{"compound": "ZrCr6Ga2Al4", "space_group": "No. 71", "method": "GGA-PBE", "volume per atom [Å3/atom]": 14.4}
{"compound": "Co3Pt3Cu2", "space_group": "No. 160", "method": "r²SCAN", "magnetic moment per atom [μ_B/atom]": 0.80}